We ran optB88-vdW//r2SCAN+rVV10 on the reaction Mo(CO)5* + H2 → Mo(CO)4(H2)* + CO on amorphous SiO₂ surface model with OH at 4.1 nm⁻² and a bound Mo(CO)₅ species produced from Mo(CO)₆ with loss of CO (1.45 nm² cell) (remark: not checked against measurements; a higher saddle may lie on the way; an unconfirmed saddle; one patch of a glass that a learned potential made; the slab has a lower form) and found that its activation energy Ea referenced to the adsorbed state is 1.20 eV and its transition-state level, with the zero of energy at the separated reactants is 1.11 eV.